DFT results

Within r2SCAN+rVV10 with HSE06 band edges, a Sb antisite on the Al site in aluminium antimonide is found to have a transition level ε(+2/+1) measured from the VBM of 0.44 eV, a transition level ε(+2/+1) measured down from the CBM of 1.32 eV, a transition level ε(+1/0) measured from the VBM of 0.90 eV, a donor ionization energy (+1/0) of 0.86 eV, an acceptor ionization energy (0/-1) of 1.65 eV and a transition level ε(0/-1) measured down from the CBM of 0.11 eV.
A (110)-oriented surface of monoclinic Sr3Al2Bi4 (space group No. 15) (top layer Bi, then Al, from the bulk band edges) was studied in HSE06, where its ionization energy equals 3.40 eV.
I on Te's site in SrCuTeF (space group P4/nmm) (in the growth that favours it most) was studied in r2SCAN with HSE06 band edges, where its E_form (E_F at midgap) equals 1.75 eV.
Within r2SCAN+rVV10 with HSE06 band edges, an Ag monovacancy in orthorhombic Ag2SnSe3 (space group No. 44) (Δμ at the growth limit of lowest defect ΔH_f) is found to have an energy of formation for net charge 0 with the electron chemical potential at the VBM of 0.45 eV and an energy of formation for net charge -1 with the electron chemical potential at the VBM of 0.53 eV.
Within r2SCAN with HSE06 band edges, a Mg substitutional on La in monoclinic lanthanum zirconium oxide (space group No. 12) (Δμ at the growth limit of lowest defect ΔH_f) is found to have an E_form (E_F at midgap) of 1.34 eV.
A (101)-oriented surface of tetragonal TiPt5Ga (space group No. 123) (top layer Pt, then Pt and Pt) was studied in r2SCAN, where its electron work function equals 4.89 eV.
Within r2SCAN, the (112) surface of Ba2AgTeO6 (space group I4/m) (ending in O over O and O) is found to have an Ag magnetic moment (topmost sites, within atomic spheres) of 0.01 Bohr magnetons.
rhombohedral Sr2IrGe (space group No. 160) was studied in r2SCAN+rVV10, where its d_NN(Ir–Ge) equals 2.47 angstrom, its d_NN(Sr–Ge) equals 3.22 angstrom and its d_NN(Sr–Ir) equals 3.22 angstrom.
Within r2SCAN, a (010)-oriented surface of orthorhombic neodymium metaphosphate (space group No. 20) (top layer 2 O, then 2 P) is found to have an outward displacement of the outermost O atoms relative to the slab centre of 0.04 angstrom.
Within r2SCAN+rVV10, monoclinic Ba3CuAu (space group No. 12) is found to have a total spin magnetization with SOC of 0.20 μB per formula unit.
A random alloy of V0.25Mo0.75O2 (space group No. 136) was studied in r2SCAN+U, where its mean abs. μ_spin in Mo spheres equals 1.17 Bohr magnetons, its mean abs. μ_spin in V spheres equals 1.09 Bohr magnetons and its mean abs. μ_spin in O spheres equals 0.06 Bohr magnetons.
The H interstitial in high-temperature monoclinic bismuth(III) phosphate (Δμ at the growth limit of lowest defect ΔH_f) was studied in r2SCAN with HSE06 band edges, where its E_form (E_F at midgap) equals 0.84 eV.